DFT results

a shorted capacitor of wurtzite Al0.67Sc0.33N (0001) between Ti-ended TiN(111) electrodes, 8 cation planes thick, ordered alloy with zigzag chains of the rarer cation, rock-salt TiN strained to fit the film, abrupt single-domain model, with 1/3 H added for each outermost cation at its top interface, polarized away from the top interface | RPBE on r2SCAN+rVV10 geometries (remark: not checked against measurements; the electrode is strained by up to 5.6%) | through-thickness electric field in the film (positive along P, negative against it) 5.5 MV/cm
monoclinic ZrO$_2$ (P2$_1$/c), Y–La complex ($\mathrm{Y_{Zr}}$–$\mathrm{La_{Zr}}$), charge -1, spin 1/2, about C1 symmetry, nucleus: Zr with 7 O at 2.05 to 2.25 Å, 3.07 Å from the atom with the most spin | r2SCAN on HSE06 geometries (remark: this charge is never the stable one; the isotropic part lacks core polarization; in a test radical the isotropic part was over 25% off the all-electron value) | Zr-91 spin-dipolar hyperfine constant A$_{dip}$ (A∥ = A$_{iso}$ + 2A_dip) 0.25 MHz
bare monoclinic HfO2(-111), C atom (in C11H10Co2O5; bonded to O and Co, and to Hf of the surface) of the adsorbed product of the step CCTBA → CO* + C11H10Co2O5* (CCTBA dissociates at its Co-C bond), coverage 0.76 per nm² | r2SCAN+rVV10 (remark: the product may have lower forms) | C–O bond length 1.15 Å | C–Co bond length 1.78 Å | C(adsorbate)-Hf(surface) bond distance 2.82 Å | vertical position with respect to the top non-H surface atom prior to adsorption 1.7 Å
HfSiO$_4$ (I4$_1$/amd), vacancy–P complex ($\mathrm{v_{Hf}}$–$\mathrm{P_{Si}}$), charge 0, spin 1/2, about C1 symmetry, nucleus: Si with 4 O at 1.61 to 1.70 Å, 1.7 Å from the atom with the most spin | r2SCAN on HSE06 geometries (remark: this charge is never the stable one; the isotropic part lacks core polarization) | isotropic hyperfine constant a(²⁹Si) 33.8 MHz | A$_{dip}$(²⁹Si) (A∥ = A$_{iso}$ + 2A_dip) -0.87 MHz
Re (P6$_3$/mmc), Sb diffusion by exchange with a vacancy, on Re's site, paired with a vacancy of Re | optB86b-vdW on r2SCAN geometries (remark: not checked against measurements) | migration energy along [001] 2.06 eV | E$_m$ (3D), upper bound 2.09 eV | highest saddle-point energy for solute jumps, relative to the most stable solute–vacancy pair 0.92 eV | impurity–vacancy binding energy (positive if attractive) 0.66 eV
insertion reaction ScCl$_3$ + SiHCl → Sc(SiHCl$_2$)Cl$_2$ in the gas phase | ωB97X-D3(BJ) (remark: a species has a lower isomer; the bond is only partly broken in the product) | scandium–chlorine distance across the broken bond in the product 2.47 Å | Mayer's bond order for the ruptured scandium-chlorine bond in the reaction product 0.56 | r_Sc–Si (new bond, product geometry) 2.62 Å | BO_Mayer(Sc–Si) of the new bond in the product 0.72 | r_Si–Cl (new bond, product geometry) 2.28 Å | BO_Mayer(Si–Cl) of the new bond in the product 0.70
freestanding Hf$_{0.5}$Zr$_{0.5}$O$_2$ membrane with (101) faces and 6 cation layers, derived from the tetragonal P42/nmc polymorph, indexed on a 3.6 × 3.6 × 5.2 Å cell, Hf and Zr in alternate planes, with 2 H2O taken up on each face, doped with 2 Gd for Hf and 1 O vacancy per 45 Å² cell, dopants in the middle layers | r2SCAN on r2SCAN+rVV10 geometries (remark: not checked against measurements; sensitive to the arrangement of H; its sign can depend on which middle layer the dopants took) | change in vacuum level difference upon doping (initially higher-E$_{vac}$ face minus initially lower-E$_{vac}$ face) 0.27 eV
CH$_3$CH$_2$OH* → CH$_3$CHOH* + H* on Cp-precovered Ru(0001) (1.9 Cp/nm²), 1.59 nm² cell | RPBE//rev-vdW-DF2 (remark: the reactant is unbound in this method, so this means little) | intrinsic activation energy of the surface step, from the adsorbed reactant 0.89 eV
CH$_3$CH$_2$CH* on Ir(100) | optB88-vdW//rev-vdW-DF2 (remark: the same calculation in rev-vdW-DF2 missed its lab check) | E$_{form}$ using CH$_4$ gas and H$_2$ gas as references 1.30 eV
BN (F-43m), Si on B's site next to a vacancy of B, charge +1, spin 3/2, about Cs symmetry, nucleus: N with 2 B at 1.52 Å and 1 Si at 1.65 Å, 2.6 Å from the atom with the most spin | DD-PBE0 on HSE06 geometries | isotropic ¹⁴N hfcc 18.8 MHz | nitrogen-14 anisotropic hyperfine parameter (A∥ − a)/2 5.36 MHz | e²Qq/h (¹⁴N) -0.71 MHz | atomic spin population (Voronoi partitioning) 0.311 electrons
Si$_{0.5}$Ge$_{0.5}$(100)(2×1) with one F per dimer atom, etch step (*Ge)2(*GeF)SiF → the surface without it + SiF2(g) (SiF2 leaving, with its neighbour's F), at a site where one Si atom starts bonded to F at 1.59, Ge at 2.38, Ge at 2.39, Ge at 2.46 Å, 1.22 nm² cell | r2SCAN+rVV10 (remark: this method missed its lab check on desorption; for the first to leave a perfect terrace; one random arrangement of the alloy) | reaction energy including product desorption 3.01 eV
bulk BP (F-43m) in which 1.56% of the boron sites are occupied by germanium (impurity density 6.7×10²⁰ cm⁻³), periodic array of neutral dopants, at the undoped r2SCAN lattice, no spin-orbit coupling | LAK on r2SCAN geometries (remark: not checked against measurements) | height of the Fermi level above the conduction band bottom in the undoped crystal with the same free-electron density and a uniform neutralising background 0.188 eV
amorphous In-Ga-Zn oxide (In:Ga:Zn = 1:1:2), O atom (bonded to 2 Ga and 1 Zn; 2.93 Å from the defect) at an O vacancy holding one H (charge +1; as H on metal; the missing O was bonded to 1 In, 1 Ga and 2 Zn; nearest metals Ga at 1.8 Å, Zn at 2.2 Å, In at 2.5 Å, Zn at 2.9 Å and Ga at 3.2 Å) | HSE06 on r2SCAN geometries (remark: such values missed their lab check; a learned potential made the glass) | ¹⁷O quadrupolar coupling constant C_Q 5.43 MHz
amorphous SiOₓ with x = 1.75 (modelled as Si40O70), reaction Si-Si + NH3 → Si-NH2 + H-Si of one molecule with one Si-Si bond, at one 2.32 Å bond picked as typical, with the attacked Si bonded to 3 O and 1 Si, and the leaving Si to 2 O and 2 Si at angles of 106°, 106° and 117° to the bond | r2SCAN on r2SCAN+rVV10 geometries (remark: barely checked against measurements; the glass is a bond-switching model; probably about 0.2 eV too low, to judge by coupled cluster on molecules; the search may have missed a lower form) | ΔE‡ (relative to the separated gas molecule and glass) 3.10 eV
Sn(NMe2)4 adsorbed on hydroxylated bixbyite In2O3(111), with 3.4 bridging OH per nm², coverage 0.56 per nm², intact | r2SCAN+rVV10 (remark: a bond of the surface opens) | shortest N-In bond length between adsorbate and surface 2.36 Å | shortest Sn-O bond length between adsorbate and surface 2.20 Å | largest adsorption-induced change in Sn-N bond length 0.134 Å | largest adsorption-induced change in C-N bond length 0.031 Å | largest adsorption-induced change in C-H bond length -0.012 Å
clean (11-20) surface of GaN, reaction C3H8(g) → CH(CH3)2* + H* (dissociative adsorption; CH(CH3)2 goes to the Ga atom and H to the N atom) at two bonded surface atoms (bare Ga and bare N), 1.14 nm² cell | transition-state theory on HSE06-D3(BJ)//r2SCAN+rVV10 (remark: r2SCAN+rVV10 missed its lab check on barriers; a lower path may exist) | log10 of the reaction rate per free site (s⁻¹) from the gas phase at 1 Torr and 700 °C -3.4 | log10 of the reaction rate per free site (s⁻¹) from the gas phase at 1 Torr and 900 °C -2.4 | log10 of the reaction rate per free site (s⁻¹) from the gas phase at 1 Torr and 1100 °C -1.6 | log10 surface reaction rate constant (s⁻¹, from the adsorbed state, 700 °C) 4.3 | log10 surface reaction rate constant (s⁻¹, from the adsorbed state, 900 °C) 5.7 | log10 surface reaction rate constant (s⁻¹, from the adsorbed state, 1100 °C) 6.7